Computed values

SnCdSSe, sheet / HSEsol / calculated Eg: 1.00 eV
CdPb3Te4 (Imma) / r2SCAN / calculated Eg: 0.27 eV
BaCO3 (R3m) / GW (G₀W₀@PBE) / calculated Eg: 6.58 eV
MgKP (P4/nmm) / PBE0@PBE / calculated Eg: 3.17 eV
Li2NaKSe2 (P4mm), biaxially strained by -1% in the (001) plane / GW (G₀W₀@PBE) / calculated Eg: 3.64 eV
cubic perovskite YAlO3 (Pm-3m) / PBE / calculated Eg: 2.86 eV
PtSnS4 (P-3m1), biaxially strained by +0.75% in the (0001) plane / PBE0 / calculated Eg: 1.86 eV
BiSbSeTe2 (Cm) / HSE06 (remark: doubtful: the step to a band edge, which was taken from another method's bands, may not hold here) / calculated Eg: 0.00 eV
ordered Nb0.5Ta0.5W (Cmm2) / PBEsol / calculated Eg: 0.00 eV
matlockite-type BaFI (P4/nmm), -2.25% uniaxial strain along [110], other dimensions held / HSEsol / calculated Eg: 4.90 eV
SnGe6C (P3m1) / GFN1-xTB (tight binding) / calculated Eg: 0.00 eV
Al3Cu (R-3m) / PBE / calculated Eg: 0.00 eV
Ga2CuZr (P4/nmm), cell parameters taken from ZrCuSi2 / PBEsol / calculated Eg: 0.00 eV
silver antimony sulfide (R3m) / PBE0 / calculated Eg: 1.62 eV; vs experiment: AgSbS2 (phase not stated): band gap = 1.73 eV
Al2ZnP2I2 (P1) / HSE06 / calculated Eg: 1.58 eV
MgCd2ZnTe4 (I-4), +0.5% biaxial strain in the (001) plane / HSE06@PBE / calculated Eg: 1.77 eV